Computed values

| Formula | Case | Theory | Remark | Reaction energy of the ligand's uptake [eV] |
|---|---|---|---|---|
| HfF4 surface with (100) orientation | reaction Hf* + F* + Hhfac(g) → Hf(hfac)* + HF(g) at a top Hf atom (originally bonded to 6 F), 1.52 nm² cell | HSE06-D3(BJ)//r2SCAN+rVV10 | not checked against measurements | -0.67 |
| fluorinated α-Al2O3(0001) with 10.2 F/nm² | reaction Al(acac)2* + F* + Hacac(g) → Al(acac)3* + HF(g) at a top Al atom (originally bonded to 3 F and 3 O), in a rebuilt form of the surface, 1.37 nm² cell | RPBE//r2SCAN+rVV10 | not checked against measurements; a state may be metastable; crowded by its periodic images; the starting site has a lower form; the surface has many rebuilt forms, and lower ones may exist | 1.71 |
| amorphous HfO2 with 6.7×10¹⁴ F atoms/cm² | reaction HfBr* + F* + HBr(g) → HfBr2* + HF(g) at a top Hf atom (originally bonded to 5 F and 1 O), 1.19 nm² cell | r2SCAN+rVV10 | not checked against measurements; a state may be metastable; one patch of a glass that a learned potential made; the surface is metastable, as it has a lower form | 0.28 |
| (01-12) face of α-AlF3 after addition of one AlF3 formula unit | reaction Al(C2H5)2* + F* + Zn(C2H5)2(g) → Al(C2H5)3* + ZnF(C2H5)(g) at the added Al atom (originally bonded to 5 F), 1.92 nm² cell | r2SCAN+rVV10 | not checked against measurements; a state may be metastable | 1.72 |
| bare wurtzite ZnO(10-10) | reaction Zn(hfac)* + Hhfac(g) → Zn(hfac)2* + H* (on O) at a top Zn atom (originally bonded to 3 O), 1.34 nm² cell | RPBE//r2SCAN+rVV10 | not checked against measurements; a state may be metastable; crowded by its periodic images | -0.38 |
| bare m-ZrO2(-111) surface | reaction Zr(acac)2* + Hacac(g) → Zr(acac)3* + H* (on O) at a top Zr atom (originally bonded to 6 O), 1.33 nm² cell | rev-vdW-DF2//r2SCAN+rVV10 | not checked against measurements; a state may be metastable; crowded by its periodic images; the last uptake includes an O atom's return to its site | -0.29 |